compound, symmetry, functional, volume [Å³ per atom]
IrPt3B8, "Fmm2, No. 42", DFT-PBEsol, 9.7